Calculated properties

Zr6CoGa2 [P-62m] was studied in r2SCAN meta-GGA, where its site-resolved magnetic moment (Co) equals 0.11 μB.
Within r2SCAN meta-GGA, trigonal La₆Ir₂Pt [P-31m] is found to have an imaginary dielectric function ε2 (interband only) at 3 eV of 11 and an imaginary dielectric function ε2 (interband only) at 5 eV of 7.7.
γ-glycine (C2H5O2N) [P31] was studied in r2SCAN+rVV10, where its bulk modulus B0 equals 32 GPa.
Within r2SCAN meta-GGA, tetragonal WRu₃Ga₂ [P4/mmm] is found to have an imaginary dielectric function ε2 (interband only) at 3 eV of 21 and an imaginary dielectric function ε2 (interband only) at 5 eV of 14.
Cs4Ce3USe8 [R-3m] was studied in r2SCAN+rVV10, where its formation energy equals -1.92 eV per atom.
NbRhPtZn [I-4m2] was studied in r2SCAN meta-GGA, where its computed Eg (with SOC) equals 0.00 eV.
triclinic C₁₃H₁₇BO₃ [P-1] was studied in r2SCAN+rVV10, where its per-atom electron population of the occupied O(2p) states equals 4.6 and its barycentre of the filled part of the O 2p band referenced to the valence band edge Ev equals -3.60 eV.
Within r2SCAN+U, monoclinic CoP₄O₁₂ [P2₁] is found to have a mean atoms-in-molecules (AIM) basin volume for Co of 7.5 Å3, a mean atoms-in-molecules (AIM) basin volume for P of 2.9 Å3 and a mean atoms-in-molecules (AIM) basin volume for O of 16.4 Å3.
monoclinic CsKTl₂F₄ [P2/m] was studied in r2SCAN meta-GGA, where its formation energy equals -2.33 eV per atom.
Within r2SCAN+rVV10, triclinic C₁₀H₁₈CaO₅ [P-1] is found to have an electron effective mass m* of 13.00 m₀.
Within r2SCAN+U, monoclinic Rb₃NpBr₆ [P2₁/c] is found to have a μ0M of 0.11 T.
hexagonal Y₃Mg₃AgZn₂ [P-62m] was studied in r2SCAN meta-GGA, where its DOS at the Fermi level equals 0.78 per eV per atom.
monoclinic Ca₃UP₄ [P2/c] was studied in r2SCAN meta-GGA, where its conduction-band density-of-states effective mass equals 7.0 m₀, its effective conduction band density of states (300 K) equals 4.7e+20 cm⁻³, its energy offset of the second conduction band from the first equals 0.04 eV, its effective mass of holes equals 3.8 m₀, its hole density-of-states effective mass equals 7.8 m₀ and its VB effective density of states at 300 K equals 5.4e+20 cm⁻³.
monoclinic La₆MgRu₂ [C2/m] was studied in r2SCAN meta-GGA, where its modulus of rigidity equals 17.1 GPa, its E equals 44.3 GPa, its Poisson's ratio equals 0.29, its density ρ equals 6.60 g/cm^3, its bulk modulus equals 35.0 GPa and its universal elastic anisotropy index equals 2.2.
Within r2SCAN meta-GGA, tetragonal Mg₂Ni₂PtZn₅ [P4/mbm] is found to have an optical absorption per unit volume of a small spherical particle in water between 400 and 700 nm of 17 μm²/μm³ and an optical absorption per unit volume of a small spherical particle in water between 700 and 1350 nm of 5.3 μm²/μm³.
Within r2SCAN meta-GGA, tetragonal VAgAl [P4/nmm] is found to have an imaginary dielectric function ε2 (interband only) at 3 eV of 17 and an imaginary dielectric function ε2 (interband only) at 5 eV of 11.
Within r2SCAN meta-GGA, trigonal Ta₁₀Ga₆N [P-31m] is found to have an elastic constant C11 of 380 GPa, an elastic constant C12 of 144 GPa, an elastic constant C13 of 107 GPa, an elastic constant C33 of 401 GPa, an elastic constant C44 of 113 GPa and an elastic constant C15 of 16.6 GPa.
Within r2SCAN meta-GGA, Ca2CuO2Cl2 [I4/mmm] is found to have a conduction-band density-of-states effective mass of 2.8 m₀, an effective conduction band density of states (300 K) of 1.2e+20 cm⁻³, an E(next same-spin CB) − E(lowest CB) of 3.33 eV, an effective mass of holes of 0.58 m₀, a hole density-of-states effective mass of 2.5 m₀ and a VB effective density of states at 300 K of 1e+20 cm⁻³.
Within r2SCAN meta-GGA, orthorhombic Ti₅Nb [Cmmm] is found to have a resistivity × MFP, worst axis of 17.4 ×10⁻¹⁶ Ω m².
monoclinic FrCu₂ICl₂ [P2₁/m] was studied in r2SCAN+rVV10, where its mean atomic volume equals 28.2 Å3/atom.
monoclinic GaAs₃O₉ [Cc] was studied in HSE06 hybrid DFT, where its computed lowest direct bandgap equals 4.62 eV and its computed Eg (with SOC) equals 4.62 eV.
Within r2SCAN meta-GGA, tetragonal Mg₅Pt₄Cu [P4/mmm] is found to have a Fermi-level DOS projected onto Pt 5d orbitals (per eV per Pt atom) of 0.12 and a Fermi-level DOS projected onto Cu 3d orbitals (per eV per Cu atom) of 0.055.
Hg2In2ClF [Pmc21] was studied in r2SCAN+rVV10, where its per-atom electron population of the occupied Hg(5d) states equals 10, its mercury 5d band centre (filled states only, Fermi level at zero) equals -7.04 eV, its per-atom electron population of the occupied In(5s) states equals 1.7, its indium 5s band centre (filled states only, Fermi level at zero) equals -3.71 eV, its per-atom electron population of the occupied In(5p) states equals 1.1 and its indium 5p band centre (filled states only, Fermi level at zero) equals -4.49 eV.
trigonal RbScSnCl₆ [P312] was studied in r2SCAN+rVV10 shifted to the HSE06 gap, where its n∞ equals 1.81, its electronic contribution to the dielectric constant equals 3.26, its index of refraction n for 589 nm light equals 1.86, its Δn (long-wavelength limit) equals 0.083, its optical birefringence at 589 nm equals 0.105 and its Abbe number equals 19.
Within r2SCAN meta-GGA, orthorhombic ZrSiAs [Pnma] (remark: elastically unstable) is found to have an elastic constant C44 of 58.1 GPa, an elastic constant C55 of 60.6 GPa and an elastic constant C66 of -20.9 GPa.
Within r2SCAN meta-GGA, orthorhombic V₅Cu [Cmmm] is found to have a per-atom electron population of the occupied V(3d) states of 4.0, a vanadium 3d band centre (filled states only, Fermi level at zero) of -1.56 eV, a per-atom electron population of the occupied Cu(3d) states of 9.6 and a copper 3d band centre (filled states only, Fermi level at zero) of -3.61 eV.
monoclinic FeNbO4 [P2/c] was studied in HSE06 hybrid DFT, where its computed lowest direct bandgap equals 3.60 eV. In experiments on FeNbO4 (P2/c), the optical gap is 2.04 eV (monoclinic, powder, diffuse reflectance).
YAtCl2 [C2/m] was studied in r2SCAN+rVV10, where its main component Vzz of the EFG tensor at Y equals -2.36 ×10²¹ V/m², its asymmetry parameter η of the Y EFG tensor equals 0.10, its main component Vzz of the EFG tensor at At equals -33.3 ×10²¹ V/m², its asymmetry parameter η of the At EFG tensor equals 0.22, its main component Vzz of the EFG tensor at Cl equals -4.02 ×10²¹ V/m² and its asymmetry parameter η of the Cl EFG tensor equals 0.55.
monoclinic Cs₂Ac₂PaS₆ [C2/m] was studied in r2SCAN+rVV10, where its hole effective mass along [100] equals 45 m₀.
orthorhombic Mg₄In₃Bi₄ [Immm] was studied in r2SCAN+rVV10, where its bismuth 6p band centre (filled states only, Fermi level at zero) equals -2.98 eV.
cubic Fr₃GaF₆ [Fm-3m] was studied in r2SCAN shifted to the HSE06 gap+SOC, where its n∞ equals 1.56, its electronic contribution to the dielectric constant equals 2.42, its index of refraction n for 589 nm light equals 1.57, its Abbe number equals 76, its direct absorption edge (α = 1 μm⁻¹) equals 7.69 eV and its computed absorption onset energy minus bandgap equals 0.65 eV.
tetragonal ScTiAl₂ [P4/mmm] was studied in r2SCAN meta-GGA, where its resistivity × MFP, worst axis equals 12.1 ×10⁻¹⁶ Ω m² and its spin polarization of the current equals 4 %.